[PBEsol] La2MgTiO6 (lanthanum magnesium titanate) (P21/c, no. 14): cell angle β = 125.16 degrees